DFT results

HSE06@PBE gives GaAl$_{2}$BAs$_{4}$ in Cm (+2.4% uniaxial deformation along [100], cell otherwise fixed) a calculated bandgap energy of 0.91 eV.

r²SCAN+D3(BJ) predicts that BaAl$_{4}$Si$_{3}$ in P4/mmm (cell parameters taken from BaMg$_{4}$Si$_{3}$) has a calculated bandgap energy of 0.00 eV.

PBE+D4 predicts that Cu$_{2}$O in Fm$\bar{3}$m has a calculated bandgap energy of 0.00 eV. In experiments on Cu2O (Pn-3m), the band gap is 2.1 eV (direct).

GW (G0W0@PBE) predicts that h-BN in P63/mmc (-1% biaxial strain in the (0001) plane) has a calculated bandgap energy of 5.19 eV. Experimentally, unstrained BN (h-BN, P63/mmc) has a band gap of 6.1 eV.